Ga3ZnLa (space group P-1), neutral Zn monovacancy, 30-atom cell by DFT (r2SCAN) -> density of states N(E) averaged over approximately E_F ± 0.4 eV 0.302 states/eV per atom
MgB2F8 (space group C2/m), nanosheet, 2 layers by DFT (r2SCAN) -> IP 11.00 eV
TiZr5C6 (space group C2/m), (100) slab, 6.9 Å film by DFT-PBEsol -> work function Φ 3.73 eV
ordered Mg0.5Zn0.5Se (space group Pmc2_1), (010) slab, 7.1 Å film by HSEsol -> calculated band-gap energy 3.27 eV